{"compound": "monoclinic hafnia", "space_group": "P21/c, No. 14", "system": "C_i center, μ_tot(q = -3) = 1 μB, μ_tot(q = -4) = 0 μB, q = -3 in a metastable atomic configuration", "method": "r²SCAN + one-dimensional multiphonon theory with HSE06 coupling", "remark": "one charge is never the lowest (negative U); the same atoms are lower as another defect; the host also self-traps holes; from an extrapolated curve; other routes probably dominate; such values missed their lab check badly, and real capture can be far faster", "direct multiphonon hole capture cross-section at room temperature, charge state -4 [cm²]": 2.8e-24}